Computed values

Compound & Case & Method & Remark & Result \\
\hline
V_P close to the coherent In$_{0.5}$Ga$_{0.5}$P/GaAs(001) heterointerface, In$_{0.5}$Ga$_{0.5}$P strained to GaAs & z = 3.5 Å into In$_{0.5}$Ga$_{0.5}$P, with z = 0 at interface 1, site surrounded by 2 Ga and 2 In nearest neighbours & HSE06 & one site in one model & net spin moment (charge state -2) 1 μB; shortest distance across the vacancy, Ga-In (charge state -2) 2.76 Å; largest Hirshfeld spin of one atom, on In (charge state -2) 0.21 μB \\
a regular As-As bond with added H near the interface of Al2O3 on As-terminated In0.5Ga0.5As(001) & 1.2 Å into the In0.5Ga0.5As from interface 2, the lower As-terminated (001) face of In0.5Ga0.5As against Al2O3 & HSE06 & one site in one model; the passivant doesn't stay bonded at the defect & net spin moment (charge state +1) 0.00 μB; length of the H atom's shortest bond, to As (charge state +1) 1.516 Å; intrinsic atomic orbital (IAO) charge of the H atom (charge state +1) 0.00 e \\
extra carbon atom in an interstitial position near the SiO$_{2}$/SiC(1$\bar{1}$00) boundary (4H polytype) & 0.9 Å into the 4H-SiC from interface 1, bonded to 3 C at charge +2, bonded to 3 C + 1 Si at charge -2 & HSE06 & one site in one model & net spin moment (charge state +2) 0.00 μB; length of the C atom's shortest bond, to C (charge state +2) 1.466 Å; intrinsic atomic orbital (IAO) charge of the C atom (charge state +2) 0.18 e \\
oxygen vacancy (V_O) close to the interface of arsenic-terminated GaAs(001) with Al$_{2}$O$_{3}$ & depth 2.5 Å into a-Al$_{2}$O$_{3}$ above interface 1, the upper GaAs(001) face with As termination, bonded to 3 Al & HSE06 & one site in one model & net spin moment (charge state +1) 1 μB; shortest distance across the vacancy, Al-Al (charge state +1) 2.94 Å; largest Hirshfeld spin of one atom, on Al (charge state +1) 0.35 μB \\
In on Si's site with added H near the interface of pseudomorphic Si0.75Ge0.25 on Si(001) & z = 3.4 Å into Si$_{0.75}$Ge$_{0.25}$, with z = 0 at interface 1 & HSE06 & one site in one model; the passivant doesn't stay bonded at the defect & net spin moment (charge state -2) 0.00 μB \\
atomic chlorine (one atom) on freestanding 1L 1H-WS$_{2}$ with one vacancy in the top S sublayer & arriving from the lower side, at its landing site & RPBE-D3(0) on r2SCAN+rVV10 geometries & - & net spin moment 1 μB \\
a Si dangling bond (backed by one Ge, one O and one Si) with added OH near the interface of HfO2/SiO2 on Si0.5Ge0.5(001) strained to Si & 0.4 Å into the Si0.5Ge0.5 from interface 4, the lower (001) face of Si0.5Ge0.5 against SiO2 & HSE06 & one site in one model & net spin moment (charge state 0) 0.00 μB \\
a regular Si-Si bond with added H and Cl near the interface of Si4O5N2 on Si(001) & 1.0 Å into the Si from interface 1 & HSE06 & one site in one model; the defect moves or rebonds away from this site & net spin moment (charge state -2) 0.00 μB \\
Zn_i near the a-HfO$_{2}$/a-InGaZn$_{4}$O$_{7}$ interface & 7.1 Å into the amorphous InGaZn4O7 from interface 2, bonded to 4 O + 1 Zn at charge +2 & HSE06 & one site in one model & net spin moment (charge state +2) 0.00 μB; length of the Zn atom's shortest bond, to O (charge state +2) 1.928 Å; intrinsic atomic orbital (IAO) charge of the Zn atom (charge state +2) 1.47 e \\
V_O near the SiO$_{2}$/relaxed Si$_{0.25}$Ge$_{0.75}$(001) interface & z = 4.0 Å into a-SiO$_{2}$ (z = 0 at interface 1), bonding neighbors: 2 Si & HSE06 & one site in one model & net spin moment (charge state 0) 0.00 μB; shortest distance across the vacancy, Si-Si (charge state 0) 2.44 Å \\
H_i in the interfacial region of HfO$_{2}$ on Ge(001) & 3.8 Å into the amorphous HfO2 from interface 1, the upper (001) face of Ge against HfO2, bonded to 1 O at charge +1, bonded to 3 Hf at charge -1 & HSE06 & one site in one model; its rebonding leaves an atom further out short of a bond & net spin moment (charge state 0) 1 μB; length of the H atom's shortest bond, to Hf (charge state 0) 2.127 Å; intrinsic atomic orbital (IAO) charge of the H atom (charge state 0) -0.32 e; largest Hirshfeld spin of one atom, on Ge (charge state 0) 0.41 μB \\
In dangling bond (backed by two P and one O) with added OH near the interface of Al2O3 on In-terminated InP(001) & 0.4 Å below interface 1 on the InP side, top Al$_{2}$O$_{3}$/cation-terminated InP(001) interface & HSE06 & one site in one model; the passivant also bonds to other atoms & net spin moment (charge state 0) 0.00 μB \\
interstitial N near the interface of amorphous HfO2 on amorphous In3GaZn2O8 & 0.6 Å into the amorphous In3GaZn2O8 from interface 2, bonded to 2 O at charge +3, bonded to 2 Hf + 1 In + 1 O at charge -1 & HSE06 & one site in one model & net spin moment (charge state -1) 0.00 μB; length of the N atom's shortest bond, to O (charge state -1) 1.473 Å; intrinsic atomic orbital (IAO) charge of the N atom (charge state -1) -0.58 e \\
one Br atom on free-standing pristine graphene & at the transition state for passing through & r2SCAN+rVV10 & bonds of the sheet break open & net spin moment 1 μB \\
O vacancy with added NH near the interface of orthorhombic Hf$_{0.5}$Zr$_{0.5}$O$_{2}$(100) on amorphous SiO$_{2}$ & offset 0.3 Å from interface no. 1 toward the interior of the orthorhombic Hf$_{0.5}$Zr$_{0.5}$O$_{2}$ & HSE06 & one site in one model & net spin moment (charge state 0) 0.00 μB \\
one F atom on free-standing monolayer 1H-WS2 with one S vacancy in the upper face & at the transition state for passing through & rev-vdW-DF2 on r2SCAN+rVV10 geometries & bonds of the sheet break open & net spin moment 1 μB \\
Ni dissolved interstitially in a-Si:H with 10% H & q = -1, ensemble mean over amorphous models, lowest-energy site in each & r2SCAN & a learned potential made the glass & net spin moment 1 μB \\
H_i in the interfacial region of SiO$_{2}$ on Si(111) & distance to interface 1 = 0.1 Å, in a-SiO$_{2}$, CN(Si) = 2 at q = +1, CN(Si) = 1 at q = -1 & HSE06 & one site in one model & net spin moment (charge state +1) 0.00 μB; length of the H atom's shortest bond, to Si (charge state +1) 1.631 Å; intrinsic atomic orbital (IAO) charge of the H atom (charge state +1) -0.13 e \\
O vacancy with 2 added H atoms near the amorphous HfO$_{2}$/amorphous SiO$_{2}$ interface & 2.7 Å into the a-HfO$_{2}$ from interface 1 & HSE06 & one site in one model; the passivant doesn't stay bonded at the defect & net spin moment (charge state +3) 1 μB; largest Hirshfeld spin of one atom, on Hf (charge state +3) 0.28 μB \\
one O atom on freestanding graphene with an SW defect & at the penetration transition state & r2SCAN+rVV10 & bonds of the sheet break open & net spin moment 0.00 μB \\
H interstitial near where SiO$_{2}$ meets the (1$\bar{1}$00) face of GaN & within amorphous SiO$_{2}$, 0.9 Å off interface 2, attached to 1 O in charge state q = +1, to 1 Si in charge state q = -1 & HSE06 & one site in one model; its depth differs with its charge & net spin moment (charge state -1) 0.00 μB; length of the H atom's shortest bond, to Si (charge state -1) 1.468 Å; intrinsic atomic orbital (IAO) charge of the H atom (charge state -1) -0.19 e \\
V_Ga close to the coherent Al$_{0.25}$Ga$_{0.75}$N/GaN(0001) heterointerface, Al$_{0.25}$Ga$_{0.75}$N strained to GaN & d = 1.6 Å from interface 1 into Al$_{0.25}$Ga$_{0.75}$N, the Ga face (0001) of GaN against Al$_{0.25}$Ga$_{0.75}$N, 4-fold N coordination & HSE06 & one site in one model & net spin moment (charge state -2) 1 μB; shortest distance across the vacancy, N-N (charge state -2) 3.52 Å; largest Hirshfeld spin of one atom, on N (charge state -2) 0.75 μB \\
extra carbon atom in an interstitial position near the Al$_{2}$O$_{3}$/SiC(0001) boundary (4H polytype) & 1.1 Å deep in a-Al$_{2}$O$_{3}$ on Si-face 4H-SiC (0001), interface 1, bonded to 1 Al and 2 O in charge state +2, to 3 Al and 1 O in charge state -2 & HSE06 & one site in one model; its depth differs with its charge & net spin moment (charge state -1) 1 μB; length of the C atom's shortest bond, to O (charge state -1) 1.407 Å; intrinsic atomic orbital (IAO) charge of the C atom (charge state -1) -0.54 e; largest Hirshfeld spin of one atom, on C (charge state -1) 0.58 μB \\
an extra Ti atom in silicon-rich hydrogenated amorphous silicon nitride (SiN:H) with 13% H & charge +1, mean over cells & r2SCAN & the glass is a bond-switching model & net spin moment (at the start of migration) 1 μB; distance from Ti to its nearest atom (at the start of migration) 1.85 Å; strain energy of the glass (at the start of migration) 5.59 eV \\